First-principles data

DFT-r2SCAN run on V4GaSiC2 [P-6m2] finished: formation energy per atom = -0.61 eV/atom
DFT-HSE06 run on 4H-GeC [P6_3mc, #186] finished: calculated minimum direct energy gap = 4.242 eV